Calculated properties

Compound, Symmetry, System, Functional, Electronic DOS in a window of about ±0.4 eV centered on the Fermi energy [states/eV per atom]
tetragonal In4NPAs2, "P-42m, tetragonal", "neutral missing nitrogen atom, 32-atom cell", HSE06, 0.128